Relaxed structures from a DFT study of atomic I adsorbed on Si-terminated tetragonal MoSi2(112) precovered with 4.0 PF3 per nm²

They can include metastable forms and reference structures, such as a clean host or a free molecule. Learned potentials proposed many of the starting structures, and made any amorphous part.

A slab (F15IMo24P5Si60), relaxed in rev-vdW-DF2 with the first 48 atoms held:
105
Lattice="12.8556 0 0 -3.222 9.6417 0 0 0 25" pbc="T T F"
Si 3.178 3.18 6
Si 9.606 3.18 6
Si -0.039 6.394 6
Si 6.389 6.394 6
Si 3.172 9.608 6
Si 9.6 9.608 6
Si 5.609 2.397 6.673
Si 12.036 2.397 6.673
Si 2.392 5.611 6.673
Si 8.82 5.611 6.673
Si -0.825 8.825 6.673
Si 5.603 8.825 6.673
Mo 1.581 1.583 7.321
Mo 8.009 1.583 7.321
Mo 4.793 4.797 7.321
Mo 11.22 4.797 7.321
Mo 1.576 8.011 7.321
Mo 8.004 8.011 7.321
Si 3.982 0.769 7.968
Si 10.41 0.769 7.968
Si 0.765 3.983 7.968
Si 7.193 3.983 7.968
Si 3.977 7.197 7.968
Si 10.404 7.197 7.968
Si 3.196 3.199 8.641
Si 9.624 3.199 8.641
Si -0.02 6.413 8.641
Si 6.407 6.413 8.641
Si 3.191 9.627 8.641
Si 9.619 9.627 8.641
Mo 5.597 2.385 9.289
Mo 12.024 2.385 9.289
Mo 2.38 5.599 9.289
Mo 8.808 5.599 9.289
Mo -0.836 8.813 9.289
Mo 5.591 8.813 9.289
Si 1.57 1.571 9.937
Si 7.997 1.571 9.937
Si 4.781 4.785 9.937
Si 11.209 4.785 9.937
Si 1.564 7.999 9.937
Si 7.992 7.999 9.937
Si 4 0.787 10.609
Si 10.428 0.787 10.609
Si 0.784 4.001 10.609
Si 7.212 4.001 10.609
Si 3.995 7.215 10.609
Si 10.423 7.215 10.609
Mo 3.206 3.155 11.281
Mo 6.407 6.366 11.27
Mo 9.624 9.581 11.264
Mo 6.381 0.008 11.363
Mo 9.593 3.222 11.358
Mo -0.054 6.436 11.353
Si 5.547 2.466 11.784
Si 8.747 5.694 11.785
Si -0.894 8.901 11.788
Si 12.065 2.339 11.935
Si 2.413 5.569 11.873
Si 5.633 8.772 11.949
Si 8.175 1.507 12.549
Si -1.474 4.716 12.537
Si 1.727 7.932 12.547
Si 4.806 4.76 12.739
Si 1.58 1.556 12.762
Si 7.995 7.979 12.767
Mo 10.496 0.744 13.122
Mo 0.852 3.968 13.123
Mo 4.037 7.157 13.121
Mo 4.017 0.799 13.334
Mo 7.218 4.031 13.324
Mo 10.429 7.237 13.323
Si 3.175 3.168 13.838
Si 6.354 6.394 13.845
Si 9.595 9.611 13.825
Si 6.229 1.849 13.96
Si 9.436 5.057 13.954
Si -0.216 8.278 13.969
Si 9.632 2.801 14.116
Si -0.027 6.024 14.082
Si 3.197 9.234 14.089
Si 2.787 5.43 14.506
Si -0.437 2.225 14.564
Si 6.049 8.65 14.614
P 3.77 0.903 15.684
P 7.01 4.104 15.675
P 10.179 7.343 15.668
F 2.381 1.29 16.334
F 5.628 4.463 16.346
F 8.782 7.682 16.327
F 4.657 1.899 16.54
F 7.892 5.103 16.536
F -1.826 8.374 16.526
F 7.335 2.821 16.553
F 10.529 6.081 16.567
F 0.844 9.267 16.58
I 2.409 5.507 16.981
F 3.974 9.183 17.302
F 10.368 2.622 17.369
P 5.135 8.122 17.62
P 11.725 1.838 17.704
F -0.201 3.113 17.929
F 6.259 9.174 18.055
F 4.654 7.76 19.1
F 11.414 1.562 19.243

A slab (F15IMo24P5Si60), relaxed in rev-vdW-DF2 with the first 48 atoms held:
105
Lattice="12.8556 0 0 -3.222 9.6417 0 0 0 25" pbc="T T F"
Si 3.178 3.18 6
Si 9.606 3.18 6
Si -0.039 6.394 6
Si 6.389 6.394 6
Si 3.172 9.608 6
Si 9.6 9.608 6
Si 5.609 2.397 6.673
Si 12.036 2.397 6.673
Si 2.392 5.611 6.673
Si 8.82 5.611 6.673
Si -0.825 8.825 6.673
Si 5.603 8.825 6.673
Mo 1.581 1.583 7.321
Mo 8.009 1.583 7.321
Mo 4.793 4.797 7.321
Mo 11.22 4.797 7.321
Mo 1.576 8.011 7.321
Mo 8.004 8.011 7.321
Si 3.982 0.769 7.968
Si 10.41 0.769 7.968
Si 0.765 3.983 7.968
Si 7.193 3.983 7.968
Si 3.977 7.197 7.968
Si 10.404 7.197 7.968
Si 3.196 3.199 8.641
Si 9.624 3.199 8.641
Si -0.02 6.413 8.641
Si 6.407 6.413 8.641
Si 3.191 9.627 8.641
Si 9.619 9.627 8.641
Mo 5.597 2.385 9.289
Mo 12.024 2.385 9.289
Mo 2.38 5.599 9.289
Mo 8.808 5.599 9.289
Mo -0.836 8.813 9.289
Mo 5.591 8.813 9.289
Si 1.57 1.571 9.937
Si 7.997 1.571 9.937
Si 4.781 4.785 9.937
Si 11.209 4.785 9.937
Si 1.564 7.999 9.937
Si 7.992 7.999 9.937
Si 4 0.787 10.609
Si 10.428 0.787 10.609
Si 0.784 4.001 10.609
Si 7.212 4.001 10.609
Si 3.995 7.215 10.609
Si 10.423 7.215 10.609
Mo 3.19 3.184 11.272
Mo 9.622 3.192 11.29
Mo -0.024 6.402 11.278
Mo 6.407 6.402 11.277
Mo 3.185 9.626 11.281
Mo 9.612 9.618 11.287
Si 5.598 2.4 11.831
Si 12.029 2.4 11.828
Si 8.807 5.615 11.839
Si -0.832 8.822 11.835
Si 5.597 8.824 11.826
Si 2.388 5.601 11.854
Si 1.609 1.569 12.685
Si 8.025 1.578 12.682
Si 4.791 4.787 12.726
Si 11.251 4.79 12.671
Si 1.605 7.993 12.678
Si 8.019 7.998 12.697
Mo 3.998 7.208 13.135
Mo 4.007 0.782 13.167
Mo 10.433 0.793 13.178
Mo 0.803 4.003 13.167
Mo 7.215 4.003 13.17
Mo 10.437 7.217 13.173
Si 3.204 3.124 13.864
Si 9.605 3.109 13.894
Si -0.018 6.307 13.875
Si 6.398 6.333 13.879
Si 3.178 9.541 13.886
Si 9.608 9.524 13.897
Si -0.553 2.218 14.299
Si 5.794 2.285 14.328
Si 9.068 5.453 14.336
Si -0.541 8.63 14.335
Si 5.755 8.707 14.278
Si 2.641 5.481 14.441
P 8.477 5.112 16.635
P -0.814 8.159 16.637
P 5.287 1.935 16.664
P -0.506 2.341 16.724
P 5.874 8.738 16.944
I 2.757 5.613 16.989
F 3.799 1.77 17.148
F 7.027 5.488 17.127
F -1.002 6.673 17.105
F 0.991 2.386 17.198
F 8.582 3.65 17.218
F -0.986 3.764 17.2
F 7.429 8.529 17.189
F 5.915 0.643 17.313
F 8.991 0.637 17.302
F -2.021 8.831 17.4
F 0.35 8.579 17.607
F 5.763 2.999 17.718
F 9.289 5.877 17.746
F 11.752 1.484 17.912
F 5.364 8.165 18.336

A slab (F15IMo24P5Si60), relaxed in rev-vdW-DF2 with the first 48 atoms held:
105
Lattice="12.8556 0 0 -3.222 9.6417 0 0 0 25" pbc="T T F"
Si 3.178 3.18 6
Si 9.606 3.18 6
Si -0.039 6.394 6
Si 6.389 6.394 6
Si 3.172 9.608 6
Si 9.6 9.608 6
Si 5.609 2.397 6.673
Si 12.036 2.397 6.673
Si 2.392 5.611 6.673
Si 8.82 5.611 6.673
Si -0.825 8.825 6.673
Si 5.603 8.825 6.673
Mo 1.581 1.583 7.321
Mo 8.009 1.583 7.321
Mo 4.793 4.797 7.321
Mo 11.22 4.797 7.321
Mo 1.576 8.011 7.321
Mo 8.004 8.011 7.321
Si 3.982 0.769 7.968
Si 10.41 0.769 7.968
Si 0.765 3.983 7.968
Si 7.193 3.983 7.968
Si 3.977 7.197 7.968
Si 10.404 7.197 7.968
Si 3.196 3.199 8.641
Si 9.624 3.199 8.641
Si -0.02 6.413 8.641
Si 6.407 6.413 8.641
Si 3.191 9.627 8.641
Si 9.619 9.627 8.641
Mo 5.597 2.385 9.289
Mo 12.024 2.385 9.289
Mo 2.38 5.599 9.289
Mo 8.808 5.599 9.289
Mo -0.836 8.813 9.289
Mo 5.591 8.813 9.289
Si 1.57 1.571 9.937
Si 7.997 1.571 9.937
Si 4.781 4.785 9.937
Si 11.209 4.785 9.937
Si 1.564 7.999 9.937
Si 7.992 7.999 9.937
Si 4 0.787 10.609
Si 10.428 0.787 10.609
Si 0.784 4.001 10.609
Si 7.212 4.001 10.609
Si 3.995 7.215 10.609
Si 10.423 7.215 10.609
Mo 3.197 3.154 11.296
Mo 6.406 6.366 11.278
Mo 9.641 9.583 11.303
Mo 6.377 0.006 11.368
Mo 9.587 3.225 11.361
Mo -0.052 6.426 11.357
Si 12.048 2.356 11.84
Si 5.546 2.468 11.782
Si 8.744 5.693 11.787
Si -0.877 8.876 11.788
Si 2.415 5.574 11.875
Si 5.63 8.76 11.973
Si 8.173 1.497 12.538
Si -1.488 4.722 12.54
Si 1.72 7.936 12.557
Si 1.618 1.556 12.691
Si 4.808 4.764 12.736
Si 7.984 7.98 12.778
Mo 10.504 0.755 13.126
Mo 0.83 3.957 13.14
Mo 4.027 7.148 13.123
Mo 4.016 0.808 13.344
Mo 7.212 4.034 13.334
Mo -2.409 7.224 13.342
Si 3.171 3.173 13.855
Si 6.34 6.407 13.862
Si 9.577 9.563 13.867
Si 6.236 1.847 13.961
Si 9.426 5.058 13.959
Si 0.004 6.056 14.04
Si -0.217 8.306 13.998
Si 9.61 2.802 14.099
Si 3.221 9.233 14.094
Si -0.474 2.202 14.367
Si 2.788 5.429 14.528
Si 6.097 8.65 14.711
P 3.792 0.898 15.688
P 7.006 4.097 15.679
P 10.233 7.265 15.685
F 2.39 1.244 16.348
F 5.632 4.462 16.366
F 8.845 7.585 16.372
F 7.902 5.08 16.549
F 4.644 1.916 16.555
F 7.332 2.808 16.555
F 10.598 5.984 16.562
F -1.761 8.277 16.562
F 0.891 9.27 16.588
P 12.071 1.955 16.745
I 2.426 5.552 17.016
F 10.756 2.591 17.312
F 3.853 9.272 17.258
F 12.069 0.579 17.486
F 0.27 2.732 17.594
P 5.04 8.325 17.781
F 6.074 9.494 18.144
F 4.468 8.134 19.265

A slab (F15IMo24P5Si60), relaxed in rev-vdW-DF2 with the first 48 atoms held:
105
Lattice="12.8556 0 0 -3.222 9.6417 0 0 0 25" pbc="T T F"
Si 3.178 3.18 6
Si 9.606 3.18 6
Si -0.039 6.394 6
Si 6.389 6.394 6
Si 3.172 9.608 6
Si 9.6 9.608 6
Si 5.609 2.397 6.673
Si 12.036 2.397 6.673
Si 2.392 5.611 6.673
Si 8.82 5.611 6.673
Si -0.825 8.825 6.673
Si 5.603 8.825 6.673
Mo 1.581 1.583 7.321
Mo 8.009 1.583 7.321
Mo 4.793 4.797 7.321
Mo 11.22 4.797 7.321
Mo 1.576 8.011 7.321
Mo 8.004 8.011 7.321
Si 3.982 0.769 7.968
Si 10.41 0.769 7.968
Si 0.765 3.983 7.968
Si 7.193 3.983 7.968
Si 3.977 7.197 7.968
Si 10.404 7.197 7.968
Si 3.196 3.199 8.641
Si 9.624 3.199 8.641
Si -0.02 6.413 8.641
Si 6.407 6.413 8.641
Si 3.191 9.627 8.641
Si 9.619 9.627 8.641
Mo 5.597 2.385 9.289
Mo 12.024 2.385 9.289
Mo 2.38 5.599 9.289
Mo 8.808 5.599 9.289
Mo -0.836 8.813 9.289
Mo 5.591 8.813 9.289
Si 1.57 1.571 9.937
Si 7.997 1.571 9.937
Si 4.781 4.785 9.937
Si 11.209 4.785 9.937
Si 1.564 7.999 9.937
Si 7.992 7.999 9.937
Si 4 0.787 10.609
Si 10.428 0.787 10.609
Si 0.784 4.001 10.609
Si 7.212 4.001 10.609
Si 3.995 7.215 10.609
Si 10.423 7.215 10.609
Mo 3.191 3.186 11.269
Mo 9.618 3.189 11.286
Mo -0.027 6.402 11.277
Mo 6.409 6.405 11.286
Mo 3.185 9.622 11.284
Mo 9.616 9.617 11.284
Si 5.598 2.403 11.818
Si 12.03 2.398 11.833
Si 8.81 5.613 11.822
Si -0.833 8.826 11.82
Si 5.594 8.823 11.834
Si 2.39 5.602 11.862
Si 1.612 1.576 12.679
Si 8.027 1.574 12.692
Si 4.787 4.783 12.731
Si 11.245 4.784 12.683
Si 1.6 7.986 12.696
Si 8.025 8.003 12.679
Mo 4.006 0.788 13.163
Mo 10.438 0.789 13.173
Mo 0.801 4.001 13.158
Mo 7.219 4.003 13.171
Mo 3.996 7.206 13.153
Mo 10.435 7.215 13.171
Si 3.199 3.135 13.869
Si 9.623 3.101 13.895
Si -0.008 6.302 13.883
Si 6.383 6.33 13.892
Si 3.191 9.534 13.89
Si 9.603 9.528 13.887
Si -0.551 2.227 14.325
Si 5.784 2.275 14.278
Si 9.053 5.445 14.283
Si -0.553 8.628 14.28
Si 5.8 8.69 14.328
Si 2.616 5.485 14.465
P 12.018 1.915 16.671
P 9.284 5.556 16.743
P 5.425 8.399 16.687
P -0.382 8.846 16.727
P 5.923 2.518 16.802
I 2.436 5.395 17.016
F 10.83 5.486 17.049
F 2.358 0.655 17.125
F 5.991 4.057 17.129
F 1.14 8.977 17.102
F 7.41 2.119 17.171
F 8.993 7.033 17.226
F 12.166 0.477 17.3
F 10.663 2.362 17.343
F 5.75 7.009 17.346
F 4.011 8.683 17.309
F 0.158 2.696 17.597
F 6.282 9.323 17.63
F 8.762 4.79 18.029
F -0.885 8.076 18.016
F 5.217 2.031 18.136

A slab (F15IMo24P5Si60), relaxed in rev-vdW-DF2 with the first 48 atoms held:
105
Lattice="12.8556 0 0 -3.222 9.6417 0 0 0 25" pbc="T T F"
Si 3.178 3.18 6
Si 9.606 3.18 6
Si -0.039 6.394 6
Si 6.389 6.394 6
Si 3.172 9.608 6
Si 9.6 9.608 6
Si 5.609 2.397 6.673
Si 12.036 2.397 6.673
Si 2.392 5.611 6.673
Si 8.82 5.611 6.673
Si -0.825 8.825 6.673
Si 5.603 8.825 6.673
Mo 1.581 1.583 7.321
Mo 8.009 1.583 7.321
Mo 4.793 4.797 7.321
Mo 11.22 4.797 7.321
Mo 1.576 8.011 7.321
Mo 8.004 8.011 7.321
Si 3.982 0.769 7.968
Si 10.41 0.769 7.968
Si 0.765 3.983 7.968
Si 7.193 3.983 7.968
Si 3.977 7.197 7.968
Si 10.404 7.197 7.968
Si 3.196 3.199 8.641
Si 9.624 3.199 8.641
Si -0.02 6.413 8.641
Si 6.407 6.413 8.641
Si 3.191 9.627 8.641
Si 9.619 9.627 8.641
Mo 5.597 2.385 9.289
Mo 12.024 2.385 9.289
Mo 2.38 5.599 9.289
Mo 8.808 5.599 9.289
Mo -0.836 8.813 9.289
Mo 5.591 8.813 9.289
Si 1.57 1.571 9.937
Si 7.997 1.571 9.937
Si 4.781 4.785 9.937
Si 11.209 4.785 9.937
Si 1.564 7.999 9.937
Si 7.992 7.999 9.937
Si 4 0.787 10.609
Si 10.428 0.787 10.609
Si 0.784 4.001 10.609
Si 7.212 4.001 10.609
Si 3.995 7.215 10.609
Si 10.423 7.215 10.609
Mo 3.201 3.153 11.262
Mo 6.418 6.369 11.281
Mo 9.617 9.58 11.27
Mo 6.379 0.009 11.353
Mo 9.593 3.221 11.362
Mo -0.052 6.436 11.359
Si 5.539 2.474 11.788
Si 8.758 5.679 11.784
Si -0.898 8.908 11.785
Si 2.42 5.553 11.934
Si 5.625 8.784 11.873
Si 12.066 2.344 11.951
Si 8.16 1.505 12.547
Si -1.469 4.72 12.55
Si 1.738 7.931 12.536
Si 8.018 7.975 12.738
Si 1.573 1.551 12.768
Si 4.79 4.769 12.764
Mo 10.469 0.729 13.123
Mo 0.852 3.958 13.124
Mo 4.064 7.182 13.118
Mo 4.007 0.81 13.323
Mo 7.228 4.013 13.334
Mo 10.43 7.245 13.325
Si 3.173 3.184 13.826
Si 6.387 6.382 13.836
Si 9.566 9.608 13.846
Si 6.217 1.851 13.969
Si 9.439 5.065 13.962
Si -0.207 8.27 13.952
Si 9.632 2.809 14.086
Si -0.015 6.013 14.12
Si 3.186 9.238 14.081
Si 5.996 8.642 14.507
Si -0.373 2.223 14.618
Si 2.786 5.446 14.56
P 3.756 0.917 15.669
P 6.977 4.117 15.683
P 10.224 7.317 15.676
F 2.36 1.248 16.327
F 5.588 4.504 16.33
F 8.843 7.682 16.348
F 4.609 1.943 16.526
F 7.862 5.115 16.541
F -1.744 8.311 16.537
F 7.271 2.841 16.58
F 10.543 6.032 16.553
F 0.888 9.292 16.567
I 5.619 8.695 16.99
F 10.325 2.797 17.26
F 0.772 5.926 17.342
P 11.523 1.808 17.667
F 2.456 4.233 17.716
P 2.324 5.824 17.734
F -0.279 2.924 18.091
F 10.995 1.478 19.138
F 2.125 5.976 19.312

A slab (F15Mo24P5Si60), relaxed in rev-vdW-DF2 with the first 48 atoms held:
104
Lattice="12.8556 0 0 -3.222 9.6417 0 0 0 25" pbc="T T F"
Si 3.178 3.18 6
Si 9.606 3.18 6
Si -0.039 6.394 6
Si 6.389 6.394 6
Si 3.172 9.608 6
Si 9.6 9.608 6
Si 5.609 2.397 6.673
Si 12.036 2.397 6.673
Si 2.392 5.611 6.673
Si 8.82 5.611 6.673
Si -0.825 8.825 6.673
Si 5.603 8.825 6.673
Mo 1.581 1.583 7.321
Mo 8.009 1.583 7.321
Mo 4.793 4.797 7.321
Mo 11.22 4.797 7.321
Mo 1.576 8.011 7.321
Mo 8.004 8.011 7.321
Si 3.982 0.769 7.968
Si 10.41 0.769 7.968
Si 0.765 3.983 7.968
Si 7.193 3.983 7.968
Si 3.977 7.197 7.968
Si 10.404 7.197 7.968
Si 3.196 3.199 8.641
Si 9.624 3.199 8.641
Si -0.02 6.413 8.641
Si 6.407 6.413 8.641
Si 3.191 9.627 8.641
Si 9.619 9.627 8.641
Mo 5.597 2.385 9.289
Mo 12.024 2.385 9.289
Mo 2.38 5.599 9.289
Mo 8.808 5.599 9.289
Mo -0.836 8.813 9.289
Mo 5.591 8.813 9.289
Si 1.57 1.571 9.937
Si 7.997 1.571 9.937
Si 4.781 4.785 9.937
Si 11.209 4.785 9.937
Si 1.564 7.999 9.937
Si 7.992 7.999 9.937
Si 4 0.787 10.609
Si 10.428 0.787 10.609
Si 0.784 4.001 10.609
Si 7.212 4.001 10.609
Si 3.995 7.215 10.609
Si 10.423 7.215 10.609
Mo 3.188 3.185 11.274
Mo 9.621 3.19 11.29
Mo -0.026 6.399 11.277
Mo 6.4 6.405 11.297
Mo 3.19 9.618 11.295
Mo 9.611 9.614 11.287
Si 5.593 2.403 11.829
Si 12.032 2.396 11.816
Si 2.386 5.61 11.841
Si 8.812 5.609 11.838
Si -0.829 8.819 11.827
Si 5.59 8.825 11.829
Si 1.6 1.563 12.691
Si 8.036 1.569 12.676
Si 4.802 4.768 12.713
Si 11.253 4.786 12.664
Si 1.585 7.995 12.694
Si 8.034 7.998 12.664
Mo 4.003 0.778 13.158
Mo 10.441 0.79 13.175
Mo 0.804 4.004 13.174
Mo 7.226 4.007 13.176
Mo -2.412 7.221 13.181
Mo 3.999 7.221 13.188
Si 3.216 3.091 13.875
Si 9.608 3.092 13.894
Si -0.034 6.319 13.872
Si 6.394 6.308 13.903
Si 3.165 9.53 13.904
Si 9.594 9.524 13.902
Si -0.562 2.219 14.291
Si 5.881 2.231 14.311
Si 9.112 5.422 14.334
Si 2.632 5.458 14.293
Si 5.892 8.64 14.318
Si -0.592 8.667 14.333
P -0.395 2.122 16.636
P 5.184 2.417 16.599
P 8.725 4.99 16.643
P -0.21 8.031 16.564
P 5.6 8.392 16.645
F 4.703 3.865 16.988
F 1.286 8.232 17.023
F 1.101 2.131 17.122
F -0.464 6.583 17.141
F 8.931 3.532 17.211
F 4.039 1.579 17.293
F 7.315 5.299 17.289
F 4.788 7.229 17.326
F -0.902 3.41 17.392
F 4.972 9.623 17.402
F 6.945 8.269 17.456
F 11.886 1.019 17.61
F 6.303 2.238 17.698
F 9.621 5.783 17.67
F -0.923 8.851 17.713
